Within HISS, defect complex of an oxygen vacancy and an added nitrogen atom near the a-Al₂O₃/a-InGaZnO₄ heterointerface (1.6 angstroms inside the InGaZnO₄ (amorphous) from interface 2) (remark: one site in one model; includes a wider rearrangement of the stack; not checked against measurements) is found to have an energy gain on capture of a free N atom (positive if bound) without change of the charge state +1 of 2.84 eV.

Within HSE06 hybrid DFT, defect complex of an oxygen vacancy and an added nitrogen atom near the a-HfO₂/a-InGa₃Zn₂O₈ heterointerface (6.3 angstroms inside the InGa₃Zn₂O₈ (amorphous) from interface 1) (remark: one site in one model; a nearby site is lower; a lower state of another sort isn't counted; a lower structure may be missing; not checked against measurements) is found to have a binding energy of N relative to a free N atom (positive if bound), Fermi level at the VBM of amorphous InGa₃Zn₂O₈ of 1.61 eV and an E_bind of N (isolated-atom reference, positive = stable against loss of the atom), E_F at mid-gap of amorphous InGa₃Zn₂O₈ of 3.04 eV.

defect complex of an oxygen vacancy and an added nitrogen atom near the a-Al₂O₃/a-InGa₃Zn₂O₈ heterointerface (1.2 angstroms inside the Al₂O₃ (amorphous) from interface 1) was studied in HSE06 hybrid DFT (remark: one site in one model; not checked against measurements), where its energy gain on capture of a free N atom (positive if bound) without change of the charge state 0 equals 5.11 eV.

Within HSE06 hybrid DFT, defect complex of an oxygen vacancy and an added nitrogen atom near the a-HfO₂/a-In₃GaZn₂O₈ heterointerface (0.5 angstroms inside the In₃GaZn₂O₈ (amorphous) from interface 1) (remark: one site in one model; not checked against measurements) is found to have an energy gain on capture of a free N atom (positive if bound) without change of the charge state +1 of 3.75 eV and an energy gain on capture of a free N atom (positive if bound) without change of the charge state 0 of 3.62 eV.

V_O–N complex near the a-SiO₂/a-InGaZnO₄ interface, model 2 (1.3 angstroms inside the InGaZnO₄ (amorphous) from interface 2) was studied in HSE06 hybrid DFT (remark: one site in one model; a lower structure may be missing; the passivant doesn't stay bonded at the defect; includes a wider rearrangement of the stack; an unsure charge correction; not checked against measurements), where its binding energy of N relative to a free N atom (positive if bound), Fermi level at the VBM of amorphous InGaZnO₄ equals 5.15 eV.

defect complex of an oxygen vacancy and an added nitrogen atom near the a-Al₂O₃/a-In₃GaZn₂O₈ heterointerface (0.4 angstroms inside the In₃GaZn₂O₈ (amorphous) from interface 1) was studied in HSE06 hybrid DFT (remark: one site in one model; a lower structure may be missing; not checked against measurements), where its E_bind of N (isolated-atom reference, positive = stable against loss of the atom), E_F at mid-gap of amorphous In₃GaZn₂O₈ equals 0.04 eV and its binding energy E_b referenced to an isolated N atom, positive for a bound state, for the Fermi level at the conduction band minimum of amorphous In₃GaZn₂O₈ equals 2.31 eV.

Within r2SCAN meta-GGA, defect complex of an oxygen vacancy and an added nitrogen atom near the a-Al₂O₃/a-InGaZn₄O₇ heterointerface (0.1 angstroms inside the Al₂O₃ (amorphous) from interface 1) (remark: one site in one model; a nearby site is lower; a lower state of another sort isn't counted; a lower structure may be missing; not checked against measurements) is found to have a binding energy E_b referenced to an isolated N atom, positive for a bound state, for the Fermi level at the conduction band minimum of amorphous InGaZn₄O₇ of 4.68 eV.

Within HISS, defect complex of an oxygen vacancy and an added nitrogen atom near the a-HfO₂/a-InGaZn₄O₇ heterointerface (1.0 angstroms inside the HfO₂ (amorphous) from interface 1) (remark: one site in one model; the defect moves or rebonds away from this site; a lower structure may be missing; not checked against measurements) is found to have a binding energy E_b referenced to an isolated N atom, positive for a bound state, for the Fermi level at the conduction band minimum of amorphous InGaZn₄O₇ of 3.46 eV.

Within HSE06 hybrid DFT, an O vacancy–N complex near the amorphous Al₂O₃/bixbyite In₂O₃(001) interface (0.1 angstroms inside the Al₂O₃ (amorphous) from interface 1) (remark: one site in one model; includes a wider rearrangement of the stack; not checked against measurements) is found to have an energy gain on capture of a free N atom (positive if bound) without change of the charge state +1 of 3.39 eV and an energy gain on capture of a free N atom (positive if bound) without change of the charge state 0 of 3.63 eV.

an O vacancy with added N near the interface of monoclinic HfO2(001) on amorphous SiO2 (0.2 Å into the monoclinic HfO2 from interface 1) was studied in HISS (remark: one site in one model; not checked against measurements), where its energy gain on capture of a free N atom (positive if bound) without change of the charge state 0 equals 5.47 eV, its energy gain on capture of a free N atom (positive if bound) without change of the charge state -1 equals 8.64 eV and its binding energy (positive if bound) relative to a free N atom (Fermi level at the CBM of monoclinic HfO2) equals 8.42 eV.

Within HISS, defect complex of an oxygen vacancy and an added nitrogen atom near the a-HfO₂/a-In₂O₃ heterointerface (5.4 angstroms inside the HfO₂ (amorphous) from interface 1) (remark: one site in one model; a nearby site is lower; a lower state of another sort isn't counted; a lower structure may be missing; the defect moves or rebonds away from this site; an unsure charge correction; not checked against measurements) is found to have a binding energy of N relative to a free N atom (positive if bound), Fermi level at the VBM of amorphous In₂O₃ of 7.36 eV and an E_bind of N (isolated-atom reference, positive = stable against loss of the atom), E_F at mid-gap of amorphous In₂O₃ of 4.40 eV.